Within r2SCAN on r2SCAN+rVV10 geometries, an O atom (in C4H10O2Si; bonded to C and Si; one of 2 alike) of the adsorbed product of the step O-H* + O-Si(OEt)3* → (O)2Si(OEt)2* + EtOH (earlier: Si(OEt)4 binds at O-H and loses OEt as EtOH) on OH-terminated amorphous SiO2 (4.1 OH nm⁻²) (adsorbed at an areal density of 0.69/nm²) (remark: one small patch, and a learned potential made the glass; the surface is metastable, as it has a lower form; the product may have lower forms) is found to have a ground-state Bader charge of O of -1.41 e, a QTAIM charge of O in the presence of the core hole, including the hole's charge of -0.78 e, a change in adsorbate Bader electron population from the ground state to the core-hole state (overestimates electron transfer) of 0.12 and a spread of initial-state O 1s binding-energy shifts over like sites (maximum minus minimum) of 0.27 eV.

Within r2SCAN meta-GGA, Sn on Hf's site next to interstitial N in monoclinic HfO2 in P21/c (charge +3, atom: O with 1 N at 1.43 Å and 3 Hf at 2.31 to 2.36 Å, 1.4 Å from the defect) is found to have a ground-state Bader charge of O of -0.88 e and a defect-induced change in the Bader charge on oxygen of 0.47 e.

A surface O atom (bonded to 3 Ir; level with the surface's top heavy atom; one of 4 alike) of Ir(111), with a quarter layer of O in fcc hollows (2×2) was studied in r2SCAN on r2SCAN+rVV10 geometries, where its ground-state Bader charge of O equals -0.79 e and its QTAIM charge of O in the presence of the core hole, including the hole's charge equals -0.62 e.

A surface O atom (bonded to 2 Zn, and to Hf of the adsorbate; 0.2 Å below the adsorbate-free surface's top heavy atom) beside the adsorbed product of the step Hf(NMe2)3* → Hf(NMe2)2* + NMe2* (earlier: Hf(NMe2)4 dissociates at its bond to NMe2) on bare wurtzite ZnO(10-10) (coverage 0.75 per nm²) was studied in r2SCAN on r2SCAN+rVV10 geometries (remark: the product may have lower forms), where its ground-state Bader charge of O equals -1.24 e and its QTAIM charge of O in the presence of the core hole, including the hole's charge equals -0.77 e.